Calculated properties

[ωB97M-V//r2SCAN+rVV10] EtSH adsorbed on amorphous SiO2 with 4.1 OH per nm², undissociated, 0.69 molecules/nm² (remark: the same calculation in r2SCAN+rVV10 missed its lab check; one small patch, and a learned potential made the glass; the surface is metastable, as it has a lower form): ΔE_ads (negative means binding) = -0.72 eV
[LAK with a full core hole on r2SCAN geometries] InGaZnO4 (amorphous, quench rate = 270 K/ps), O atom (neighbours Zn at 1.96 Å (which has 4 O), Zn at 1.98 Å (4 O), In at 2.05 Å (4 O); 2.93 Å from the defect) at an O vacancy (charge +2; the missing O was bonded to 1 In and 2 Zn; nearest metals Zn at 1.9 Å, Zn at 2.3 Å, In at 2.4 Å, Zn at 3.3 Å and In at 3.3 Å) (remark: such values missed their lab check; a learned potential made the glass): O K-edge XANES onset shift (same atom, with defect minus without) = -1.26 eV, O K-edge XAS centroid shift vs. the same atom in the defect-free structure = 0.11 eV